Calculated properties

diffusion of the interstitial O along the coincidence interface of C54 TiSi2(001) with bcc Ta(110), matched at 6:15 surface cells, rotated by 10.7°, Ta strained by 1.6% and 0.2%, with a the shortest axis and c the longest / r2SCAN (remark: this method missed its lab check; an idealized interface; the defect probably lies lower away from the interface) / energy of the defect at the boundary minus that of the same defect in bulk TiSi2: -2.82 eV
(113) twin-boundary diffusion of interstitial H in C54 TiSi2, conventional cell with a the shortest and c the longest edge / r2SCAN (remark: not checked against measurements) / energy of the defect at the boundary minus that of the same defect in bulk TiSi2: -0.60 eV